Computed values

Q: What does r²SCAN give for a (110)-oriented surface of Pd2Zr (I4/mmm, #139)?
A: The work function φ is 4.07 eV.

Q: What does r²SCAN give for BaPrAlTiO6 (P21/m)?
A: The heat of formation is -3.47 eV per atom.